beta-Ga2O3, substitutional Ca impurity at the Ga site, lowest-energy configuration for each charge state
functional: HSE06 hybrid DFT
remark: not checked against measurements
E(0/−) - E_VBM: 0.77 eV
∂(ε(0/-1) − E_VBM)/∂P: -4 meV/GPa
d[E_C − ε(0/-1)]/dP: 50 meV/GPa